Computed values

| Compound | Symmetry | Functional | Conduction-band effective mass [mₑ] |
|---|---|---|---|
| Ca2ScSbO6 | Fm-3m | r2SCAN | 0.40 |